DFT results

orthorhombic Zr$_2$CdN (Cmcm)
functional: AM05
density of states within about 0.2 eV of the Fermi energy: 0.532 states/eV per atom

cubic ScCuZnAl (F$\bar{4}$3m)
functional: BEEF-vdW
density of states within about 0.2 eV of the Fermi energy: 0.292 states/eV per atom
average Fermi velocity: 7.930 10⁵ m/s
direction-averaged ω$_p$: 5.667 eV
direction-averaged ρλ: 12.06 10⁻¹⁶ Ω m²

rhombohedral zinc silicon diarsenide (R3m), +1% biaxial strain in the (11-20) plane
functional: r2SCAN meta-GGA
density of states within about 0.2 eV of the Fermi energy: 0.102 states/eV per atom
E(ε) − E(0): 1.619 meV per atom
avg. in-plane stress (+ = tension): 1.213 GPa

orthorhombic TiFe (Cmmm), on the lattice of MnFe
functional: DFT (PBEsol)
density of states within about 0.2 eV of the Fermi energy: 1.244 states/eV per atom
spin polarization near the Fermi level: -20.62 %
maximum site-projected spin moment: 0.709 μ_B

cubic Ta$_2$NbPt (Fm$\bar{3}$m)
functional: HSE06 hybrid DFT
density of states within about 0.2 eV of the Fermi energy: 0.729 states/eV per atom
average Fermi velocity: 4.175 10⁵ m/s

orthorhombic AgCuIn$_2$Bi$_2$ (F222)
functional: MS0
density of states within about 0.2 eV of the Fermi energy: 0.360 states/eV per atom

tetragonal ordered Hf$_{1.5}$Ti$_{0.5}$Pd (P4mm), -2.4% biaxial strain in the (001) plane, other dimensions held
functional: HSE06 hybrid DFT
density of states within about 0.2 eV of the Fermi energy: 0.515 states/eV per atom
E(ε) − E(0): 21.75 meV per atom
avg. in-plane stress (+ = tension): -8.381 GPa

Sn2SiGe3 (P3m1)
functional: r²SCAN+rVV10
density of states within about 0.2 eV of the Fermi energy: 0.032 states/eV per atom

tetragonal Pt$_5$AlGa (P4/mmm)
functional: DFT (PBEsol)
density of states within about 0.2 eV of the Fermi energy: 0.730 states/eV per atom
Voigt–Reuss–Hill shear modulus: 81.46 GPa
VRH Young's modulus: 216.7 GPa
elastic constant C$_{11}$: 301.6 GPa
elastic constant C$_{12}$: 190.9 GPa
elastic constant C$_{13}$: 172.2 GPa

tetragonal ZrAu$_2$Ga (I4/mmm)
functional: r2SCAN meta-GGA
density of states within about 0.2 eV of the Fermi energy: 0.422 states/eV per atom
average Fermi velocity: 6.370 10⁵ m/s
direction-averaged ω$_p$: 5.357 eV
intraband plasma frequency ω$_p$ (E ∥ ab): 4.953 eV
unscreened plasma frequency along c: 6.084 eV
direction-averaged ρλ: 12.00 10⁻¹⁶ Ω m²

TiCuGa2 (P4/mmm)
functional: r²SCAN+D3(BJ)-ATM
density of states within about 0.2 eV of the Fermi energy: 0.386 states/eV per atom
average Fermi velocity: 5.174 10⁵ m/s

orthorhombic HfZrCo$_2$Zn (Imm2), +0.75% uniaxial strain along [010]
functional: r2SCAN meta-GGA
density of states within about 0.2 eV of the Fermi energy: 0.846 states/eV per atom
E(ε) − E(0): 0.578 meV per atom
uniaxial stress (tension positive): 1.483 GPa

LaPb₂PdZn (I4̄m2, No. 119)
functional: r2SCAN meta-GGA
density of states within about 0.2 eV of the Fermi energy: 0.286 states/eV per atom

tetragonal CaIrPtSi$_2$ (I$\bar{4}$m2)
functional: LDA (VWN)
density of states within about 0.2 eV of the Fermi energy: 0.390 states/eV per atom

fcc copper, +0.5% biaxial strain in the (110) plane
functional: DFT-LDA
density of states within about 0.2 eV of the Fermi energy: 0.287 states/eV per atom
average Fermi velocity: 11.19 10⁵ m/s
direction-averaged ω$_p$: 9.291 eV
direction-averaged ρλ: 6.401 10⁻¹⁶ Ω m²
E(ε) − E(0): 0.452 meV per atom
avg. in-plane stress (+ = tension): 1.540 GPa
experiment: unstrained Cu (Fm-3m): plasma energy = 9.04 eV (unscreened Drude value)

tetragonal copper(II) oxide (P4$_2$/mmc), on the lattice of AgO
functional: BEEF-vdW
density of states within about 0.2 eV of the Fermi energy: 0.676 states/eV per atom
average Fermi velocity: 2.555 10⁵ m/s
direction-averaged ω$_p$: 2.900 eV
intraband plasma frequency ω$_p$ (E ∥ ab): 2.461 eV
unscreened plasma frequency along c: 3.620 eV
direction-averaged ρλ: 16.61 10⁻¹⁶ Ω m²